Computed values

Compound & Theory & Valence band step from the substrate to the film [eV] & Conduction band step from the substrate to the film [eV] \\
\hline
Sr$_2$Sn(100) (Pnma)/ZnO(10$\bar{1}$0) (P6$_3$mc) heterostructure & r2SCAN+rVV10 with HSE06 band edges & 2.94 & 0.951 \\